| Crystal | Symmetry | Method | Remark | RPBE energy of NH₃ fragments coadsorbed on neighboring sites [eV] |
|---|---|---|---|---|
| Nb₂ZrC₃(010) surface | Immm | RPBE | on (010), N next to Zr, H to C | 0.26 |